First-principles data

Ru(101̄0) slab, initially bare, with N surface coverage of 17.4 atoms per square nanometre (0.92 nm² cell) was studied in r2SCAN+rVV10 (remark: a rebuilt layer, which a real surface needn't reach; r2SCAN+rVV10's magnetism here may be an artefact), where its mean net atomic charge (Bader) of added N with 3 Ru neighbours equals -0.90 e and its mean N-Ru bond length for added N bonded to 3 Ru equals 1.914 Å.
Within r2SCAN+rVV10, initially adsorbate-free monoclinic ZrO₂(001) (restructured, HCl uptake of 2.8 molecules nm⁻²) (1.07 nm² cell) (remark: a rebuilt layer, which a real surface needn't reach) is found to have a mean net atomic charge (Bader) of added Cl with 2 Zr neighbours of -0.70 e and a mean Cl-Zr bond length for added Cl bonded to 2 Zr of 2.639 Å.
Within r2SCAN+rVV10, initially clean monoclinic WO₃(001) with 2.8 O atoms per nm² replaced by S (1.08 nm² cell) is found to have a mean net atomic charge (Bader) of added S with 1 W neighbours of -0.51 e and a mean S-W bond length for added S bonded to 1 W of 2.120 Å.
tetragonal SrTiO₃(001) with SrO termination, initially bare, after uptake of 14.9 HCl/nm² (1.21 nm² cell) was studied in r2SCAN+rVV10 (remark: a lower structure may exist; a rebuilt layer, which a real surface needn't reach), where its mean net atomic charge (Bader) of added H with 1 O neighbours equals 0.62 e and its mean H-O bond length for added H bonded to 1 O equals 0.987 Å.
diamond(100)-(2×1), with one H on each dimer atom, after adsorbing 15.8 O per nm² (1.01 nm² cell) was studied in r2SCAN+rVV10, where its mean Bader net atomic charge of added oxygen atoms bonded to 1 carbon and 1 hydrogen equals -1.18 e, its mean length of the O–C bonds of added O bonded to 1 C and 1 H equals 1.395 Å and its average O–H bond distance of added O atoms bonded to 1 C and 1 H equals 0.995 Å.
Within r2SCAN+rVV10, initially bare anatase TiO2(001), after adsorbing 10.9 HBr per nm² (1.28 nm² cell) (remark: a lower structure may exist; a rebuilt layer, which a real surface needn't reach; the starting surface has a lower form) is found to have a mean net atomic charge (Bader) of added H with 1 O neighbours of 0.63 e and a mean H-O bond length for added H bonded to 1 O of 0.991 Å.
H-adsorbed β-Si₃N₄(0001) (rearranged, initially bare, 2.7 atoms/nm²) (1.50 nm² cell) was studied in r2SCAN+rVV10, where its mean net atomic charge (Bader) of added H with 1 Si neighbours equals -0.70 e and its mean H-Si bond length for added H bonded to 1 Si equals 1.472 Å.